DFT results

## substrate-free HfO2 film 8 cation layers thick, cut parallel to the (-101) plane of the monoclinic P21/c crystal, per face and per 35 Å² cell: 3 O exchanged, each for 2 F
r²SCAN+rVV10 results
remark: not checked against measurements
cation interlayer distance d_1,2, counted from the surface and averaged over the two sides of the slab: 2.155 Å
cation interlayer distance d_2,3, counted from the surface and averaged over the two sides of the slab: 2.016 Å
cation interlayer distance d_3,4, counted from the surface and averaged over the two sides of the slab: 1.954 Å
cation interlayer distance d_4,5, counted from the surface and averaged over the two sides of the slab: 1.955 Å

## freestanding ZrO2 membrane with (001) faces and 2 cation layers, derived from the polar oIII polymorph (Pca2_1), polar axis: c, substitution: O → 2 F, substitutions per face per cell: 2, cell area: 27 Å², face labels: by as-cut polarization
r²SCAN+rVV10 results
remark: not checked against measurements; the film left that phase as it relaxed, and what it became depends on the search
interlayer separation Δz between cation planes 1 and 2 (plane 1 at the positive polar surface): 2.821 Å